Computed values

| formula | theory | remark | enthalpy change from reactants to products at 298 K [kJ mol⁻¹] |
|---|---|---|---|
| gas-phase addition Nb((CH3)3CN)(N(CH3)2)3 + BH3 → NbH(BH2NC(CH3)3)(N(CH3)2)3 | PBE0-D3(BJ)//ωB97X-D3(BJ) | not checked against measurements; a species has a lower, rearranged form | -120.3 |